Calculated properties

According to optB88-vdW//rev-vdW-DF2, adsorbed N atom on PF3-precovered Rh(111), PF3 precoverage 3.0 × 10¹⁴ cm⁻² (surface cell area 1.01 nm²) (remark: the same calculation in rev-vdW-DF2 missed its lab check on clean surfaces) has an E_f (vs. NH3(g), H2(g)) of 0.41 eV and an adsorption energy difference from the bare surface (positive if weaker) of 0.05 eV.